Simulation summary

We ran HSE06 (relaxed in HSE06) on N on O's site in amorphous In-Ga-Zn oxide (In:Ga:Zn = 2:3:1) (at an O site originally bonded to Ga at 1.87 Å, In at 2.12 Å, In at 2.14 Å) (remark: a learned potential made the glass; not checked against measurements, and a related check on crystals missed; one site in one model) and found that its energy of the oxygen vacancy filling reaction with half a molecule of N<sub>2</sub> (defect charge 0 unfilled and -1 filled, Fermi level at the conduction band minimum, negative if favoured) is 0.77 eV and its energy of the oxygen vacancy filling reaction with half a molecule of N<sub>2</sub> (defect charge +2 unfilled and -1 filled, Fermi level at the conduction band minimum, negative if favoured) is 0.45 eV.

When gaseous Ti(C5Me5)(OMe)2⁺ (cation of: dimethoxo(pentamethylcyclopentadienyl)titanium) is calculated with ωB97M-V//ωB97X-D3(BJ), the 2S+1 (ground state) is 1.